Simulation summary

compound	symmetry	theory	electron mean free path at 300 K [nm]
BiSc2O2	I4/mmm	phonons alone in PBEsol, at 300 K	6.7
Sc3TaN4	P63/mmc	phonons alone in PBEsol, at 300 K	31.2
tetragonal YErSe2	No. 123	phonons alone in PBEsol, at 300 K	3.7
rhombohedral K8CsBr	No. 160	phonons alone in PBEsol, at 300 K	25.1